rev-vdW-DF2 predicts that the cleavage of Si3H8* into SiH3SiHSiH3* and H* on the (111) face of Ni/Si-terminated NiSi predosed with 1.3 iPr-amd per square nanometre (1.54 nm² cell, iPr-amd: N,N'-diisopropylacetamidinate) (remark: not checked against measurements; an adsorbed state may be short-lived; only a state on top of the layer, and a chemisorbed one may have been missed; it may split as it lands) has a ΔE of reaction with adsorbates at infinite separation of -1.15 eV. DFT-r2SCAN gives an O atom (bonded to 1 In, 1 Ga and 1 Zn; 3.05 Å from the defect) at an O vacancy holding one H (charge +1; as H on metal; the missing O was bonded to 2 In, 1 Ga and 1 Zn; nearest metals Ga at 1.7 Å, In at 2.2 Å, In at 2.5 Å, Zn at 2.5 Å and Ga at 3.2 Å) in amorphous phase of In-Ga-Zn-O with 2:1:3 cation stoichiometry (remark: such values missed their lab check; a learned potential made the glass) a ¹⁷O NMR quadrupolar coupling parameter C_Q of 4.22 MHz and an EFG asymmetry parameter η of 0.41. PBEsol ΔSCF on r2SCAN+rVV10 geometries predicts that a C atom (bonded to H and 2 C; one of 3 alike) of intact adsorbed Sc(MeCp)3 on (101) surface of α-cristobalite SiO2 with a single-silanol density of 4.9 nm⁻² (θ = 0.61 nm⁻²) (remark: its lab check passed, but had no case like this; partly dissociated, with a bond stretched by over 18%) has a C 1s BE (vs. E_vac of the adsorbate-free surface, one-point calibration to experiment) of 288.46 eV. ωB97M-V//r2SCAN+rVV10 predicts that SiHCl3 adsorbed on hydroxylated β-Ga2O3(010), with 5.8 terminal OH and 5.8 bridging OH per nm² (coverage 0.73 per nm², reacted: split into SiHCl2 (on O) and Cl (on Ga), 1 Si-Cl bond opened) (remark: not checked against measurements; other products may be lower) has a reactive adsorption energy from the gas (negative if exothermic) of -1.56 eV. r2SCAN on HSE06 geometries gives a molybdenum-on-zirconium substitution in m-zirconia (charge +1, spin 1/2, about C1 symmetry, nucleus: O with 1 Mo at 2.03 Å and 3 Zr at 2.20 to 2.33 Å, 2.03 Å from the atom with the most spin) (remark: in a test radical the isotropic part was over 25% off the all-electron value) an a_iso(¹⁷O) of -1.15 MHz and an A_dip(¹⁷O) (A∥ = A_iso + 2A_dip) of -3.44 MHz. binary-encounter-Bethe (BEB) theory on G0W0 levels//ωB97X-D3(BJ) gives gaseous VCl3(SH) (name: trichloro(sulfanyl)vanadium) (remark: not checked against measurements) a total electron ionization cross section at 70 eV of 17.5 Å², a total electron ionization cross section at 100 eV of 16.9 Å², a total electron ionization cross section at 200 eV of 13.2 Å², a total electron ionization cross section at 500 eV of 7.67 Å² and a total electron ionization cross section at 1000 eV of 4.62 Å². optB88-vdW//rev-vdW-DF2 gives the reaction TiCpCl3* + SiI3* → TiCpCl2* + SiClI3* on Si/Ti-terminated Ti5Si3(0001) (remark: the same calculation in rev-vdW-DF2 missed its lab check; the program warned about an electronic state; the path may rise further; a much lower path may exist; only an estimate, as no saddle converged; further bonds break past the saddle) a ΔE‡ from the separately adsorbed reactants of 1.75 eV. r2SCAN+rVV10 gives Pca2₁ HfO2 with 6.25% Mg on cation sites, compensated by vacancies on 3.12% of O sites ((111)-oriented film at -2% biaxial strain, single Hf30Mg2O62 special quasirandom structure) a ρ of 10.249 g/cm³ and an effective polar phonon wavenumber of 314 cm⁻¹. ωB97M-V/C-PCM//B3LYP-D4 predicts that acid-mediated hydrolysis of the silicon–bromine bond by aqueous H3O⁺ on a halogen-etched silicon surface modeled as a Si(SiH3)3–Br cluster (microsolvated by 2 extra waters, 1 mol/L etchant, associative route) (remark: this method missed its lab check; probably too high, as the hydronium must stay beside the bond) has a reactant-complex free energy at 25 °C, referenced to the free reactants of 41.4 kJ/mol, a Gibbs free energy of the intermediate (adduct) relative to the separated reactants at 25 °C of 62.7 kJ/mol and a Gibbs free energy of the product complex relative to the separated reactants at 25 °C of 76.0 kJ/mol. HSE06 ΔSCF on r2SCAN+rVV10 geometries predicts that a C atom (in C6O6W; bonded to O and W; C-O 1.15 Å, C-W 2.05 Å; one of 4 alike) of reacted W(CO)6 (turned into C6H2NO6W (with NH2 from the slab, on Hf)) on aminated (001) surface of monoclinic HfO2 with 3.8 bridging NH2 and 3.8 bridging OH groups per nm² (θ = 0.95 nm⁻²) (remark: its lab check passed, but had no case like this; the surface is metastable, as it has a lower form; other products may be lower) has a C 1s BE (vs. E_vac of the adsorbate-free surface, one-point calibration to experiment) of 291.68 eV. DFT-r2SCAN gives Co substituting for Si at the coincidence interface of tetragonal MoSi2(110) with β-Si3N4(0001) (one solute atom per 0.53 nm², matched at 3:1 surface cells, rotated by 29.9°, Si3N4 strained by 3.1% and 2.8%) (remark: not checked against measurements; an idealized interface, with no sites tried inside the Si3N4; the fracture surfaces are metastable) a surface segregation energy of a substitutional solute from bulk MoSi2 onto the MoSi2 fracture surface (< 0 when bound) of -1.50 eV. DFT-r2SCAN predicts that an unsupported (112) film with a thickness of 1.22 nm, made of Pt2Si (diplatinum silicide) [I4/mmm] (6-atomic-layer film with current flowing along [1-10] at 300 K) (remark: not checked against measurements) has a ballistic conductance per unit width of 6.42 G₀/nm, a specific ballistic conductance Gb/A of 0.407 ×10¹⁵ S/m², a ballistic conductance per unit area relative to bulk of 0.754 and a ratio of electrical conductivity to that of the bulk for a common constant relaxation time of 0.471.